DFT results

r2SCAN on r2SCAN+rVV10 geometries gives a surface Zn atom (bonded to 3 O, and to O of the adsorbate; 1.3 Å below the adsorbate-free surface's top heavy atom) beside the adsorbed product of the step O-SnMe3* + H2O → O-SnMe2(OH)* + CH4 (earlier: SnMe4 binds at O-H and loses Me as CH4) on hydroxylated wurtzite ZnO(0001), with 5.6 bridging OH per nm² (coverage 0.92 per nm²) (remark: the slab has an unscreened polarization field; the product may have lower forms) a Bader charge of Zn (ground state) of 1.28 e and a Bader charge of Zn (with the core hole, counting its charge) of 1.87 e.
r2SCAN predicts that a Zn–S defect pair (Zn_Ga–S_O) in β-Ga2O3 (charge +3, on the Ga site with 6 O at 1.94 to 2.08 Å and the O site with 4 Ga at 1.87 to 2.07 Å, atom: Zn with 4 O at 1.86 to 2.23 Å and 1 S at 2.31 Å, part of the defect) has a Bader charge of Zn (ground state) of 1.26 e.